Computed values

r2SCAN+U and HSE06 predicts that Rb2UF6 (Cmcm) (remark: has imaginary modes) has a maximum polar-mode LO frequency ω$_{LO}$ of 501 1/cm.